{"formula": "PdGaO₂", "sg": "R-3m, #166", "xc": "DFT-r2SCAN", "size of the O NMR quadrupolar coupling CQ [MHz]": 2.90, "highest ν_NQR(O) [MHz]": 0.870}
{"formula": "CoGa₂", "sg": "I4/mmm, #139", "xc": "DFT-r2SCAN", "volume per atom [A^3/atom]": 14.8}